DFT results

According to r²SCAN+rVV10, RbK3Pd2C4 (Pm) has an incompressibility of 39 GPa.
At the DFT (r2SCAN) level, hexagonal Mo2ZnN (P-6m2, hexagonal) shows an incompressibility of 204 GPa.
At the DFT (r2SCAN) level, hexagonal NaSiH3 (sodium silanide) (P63mc, hexagonal) shows an incompressibility of 11 GPa.
At the DFT (r2SCAN) level, tetragonal GdPdAuIn (P4/nmm, tetragonal) shows an incompressibility of 102 GPa.
At the DFT (r2SCAN) level, RhTaO4 (I41md) shows an incompressibility of 249 GPa.
At the DFT (r2SCAN) level, tetragonal EuGd2TlN (P4/mmm, tetragonal) shows an incompressibility of 75 GPa.
At the r²SCAN+rVV10 level, P-gold(I) bromide shows an incompressibility of 21 GPa.
At the r²SCAN+rVV10 level, orthorhombic VO(OH) (vanadium oxyhydroxide) (Pca21, orthorhombic) shows an incompressibility of 168 GPa.